formula; space group; theory; result
tetragonal KTi2As2O; I4/mcm; r²SCAN; "shear elastic modulus 32 GPa; tensile modulus 79 GPa"
ZnSiO3 ilmenite; -; HSE06+D3; computed band-gap energy 6.22 eV
rhombohedral Pb3ZnTi4O12(11-20) surface; R3; r²SCAN; surface energy per unit area 0.84 J m⁻²
monoclinic Ca2MoTeO8; P2; r²SCAN; electronic part of the relative permittivity at the r²SCAN level 3.86